{"formula": "HgIn2Se2", "sg": "No. 187", "xc": "r²SCAN+rVV10", "volume per atom [Å³/atom]": 30.7}
{"formula": "Cs4Br3F2", "sg": "No. 2", "xc": "DFT (r2SCAN)", "width of the transparency window above the lowest plasmon [eV]": 4.46, "energy width of the hyperbolic regime [eV]": 1.48, "chroma": 17, "color coordinate L*": 48, "redness (a*)": 9, "CIELAB b*": 14}
{"formula": "KMn2AsSe", "sg": "No. 107", "xc": "r²SCAN, averaged at 300 K", "mean hole effective mass mh* [m_e]": 0.48}
{"formula": "YbTe", "sg": "No. 225", "xc": "r²SCAN+rVV10", "crystallographic density Dx [g/cm^3]": 8.27, "E_coh [eV per atom]": 4.21, "N(EF) [per eV per atom]": 0.44}